Computed values

According to DFT-PBEsol, InGa2P3 in Cm (+1.5% uniaxial strain along [100]) has a conduction-band effective mass of 0.11 mₑ.
At the DFT-PBE level, β-lithium beryllium silicate (remark: doubtful: it includes the strain energy of another functional's geometry) shows an E_form of -2.56 eV per atom.